First-principles data

La-Sc-Ir-Al compound LaScIr2Al [I-4m2, #119], Mössbauer signal from 193Ir nuclei by r²SCAN -> quadrupole splitting (Ir) 4.47 mm/s, field gradient Vzz (Ir) 25.1 ×10²¹ V/m², field gradient's asymmetry (Ir) 0.99
scandium nickel iridium germanide (Sc2Ni3IrGe4) [P-4m2, #115] by r²SCAN -> quadrupole coupling size (Ir) 87.0 MHz, highest NQR line (Ir) 43.5 MHz
CaNiIrGe2 [I-4m2], 193Ir Mössbauer spectrum by r²SCAN -> quadrupole splitting (Ir) -1.18 mm/s, field gradient Vzz (Ir) -7.68 ×10²¹ V/m², field gradient's asymmetry (Ir) 0.00
molybdenum sulfide (MoS2) [P63/mmc, #194] by HSE06 + SOC -> undoped Seebeck coefficient with scattering by density of states (900 K) 445 μV/K
Al0.375Ga0.625N/In0.1875Al0.8125N on GaN(0001) by HSE06 + SOC (remark: the electron barrier from the first layer into the second missed its lab check) -> calculated second layer's gap 3.908 eV
strontium gold zinc silicide (Sr2Au6ZnSi) [R-3m, #166] by r²SCAN -> field gradient Vzz (Au) -23.2 ×10²¹ V/m², field gradient's asymmetry (Au) 0.33
ordered BaZr0.5Ti0.5S3 [R-3m, #166] by HSE06 + SOC -> undoped Seebeck coefficient (300 K) -448 μV/K
sodium lithium cobalt chloride (NaLiCoCl4) [C2, #5] by r²SCAN+U+rVV10 -> hole mass (along b) 4.0 m_e, hole mass (at 6° from a) 6.5 m_e, hole mass (at 6° from the normal to the ab plane) 20 m_e
Mn-Co-Ga compound MnCoGa2 [I4/mmm, #139] by r²SCAN -> rms Fermi velocity 4.19 ×10⁵ m/s, resistivity times mean free path 22.6 ×10⁻¹⁶ Ω m²
barium zinc molybdenum oxide (Ba2ZnMoO6) [Fm-3m, #225], point defect Nb_Mo, in the growth that favours it most by r²SCAN with HSE06 band edges -> formation energy with Fermi level in mid gap 0.31 eV
V-Mo-Zn compound V2MoZn [Cmmm, #65] by r²SCAN + SOC -> magnetic anisotropy constant 0.029 MJ/m³, magnetic anisotropy energy 0.0052 meV per magnetic atom
silver mercury indium sulfide (AgHg2InS4) [I-42m, #121] by GW (G0W0@HSE06) -> calculated least direct gap 1.24 eV, calculated band gap with spin-orbit coupling 1.22 eV, calculated least direct gap with spin-orbit coupling 1.22 eV